Calculated properties

Formula	Case	Method	Remark	Net spin moment (charge state +1) [μB]	Largest Hirshfeld spin of one atom, on N (charge state +1) [μB]
O-site N complexed with added H near the boundary between amorphous Al2O3 and the (001) face of bixbyite In2O3	0.1 Å from interface 1, on the bixbyite In2O3 side	HSE	one site in one model; the passivant doesn't stay bonded at the defect	1	0.83